Ru4GdNaP4 (P4/mmm)
functional: r2SCAN
V/N: 15.8 Å³ per atom

H5O2Cl3 (P2/m)
functional: r²SCAN+D4
formation energy from the elements: -0.83 eV atom⁻¹

Mo3SnSe3 (P6_3/m)
functional: r2SCAN
mass density: 7.33 g cm⁻³
energy of cohesion: 4.30 eV atom⁻¹
density of states at the Fermi level: 0.597 per eV per atom

Co2Te3S15 (R3)
functional: PBE
V/N: 28.4 Å³ per atom

PbGe2O6 (C2/m)
functional: HSE06
calculated direct band gap: 2.17 eV

Li2CoFe4O8 (P1)
functional: r²SCAN+U
mass density: 3.84 g cm⁻³
energy relative to competing phases: 83 meV per atom

FeS2 (R-3m), no spin
functional: PBE
mass density: 4.42 g cm⁻³
energy of cohesion: 3.98 eV atom⁻¹
experiment: FeS2 (Pa-3): cohesive energy 1152.1 kJ/mol (298.15 K, atomisation enthalpy at 298 K); FeS2 (pyrite, Pa-3): density 5.0116 g/cm³ (X-ray)

Be3Ti2Si (P6_3/mmc)
functional: r2SCAN
formation energy from the elements: -0.44 eV atom⁻¹

BiPbZr4 (I4mm)
functional: r2SCAN
mass density: 9.12 g cm⁻³
energy relative to competing phases: 11 meV per atom
energy of cohesion: 5.01 eV atom⁻¹
density of states at the Fermi level: 0.86 per eV per atom

Ca4SbAsO (I4mm)
functional: diffusion Monte Carlo on cohesion (with LDA's fixed nodes)
DMC atomization energy per atom: 4.04 eV atom⁻¹

PdNbP (Pnma)
functional: r2SCAN
mass density: 8.62 g cm⁻³
energy relative to competing phases: 95 meV per atom
energy of cohesion: 5.37 eV atom⁻¹
density of states at the Fermi level: 0.24 per eV per atom

MnZrV2O8 (C2/m)
functional: r²SCAN+U
lower of the donor d fraction at the top of the valence band and the acceptor d fraction at the bottom of the conduction band: 52 %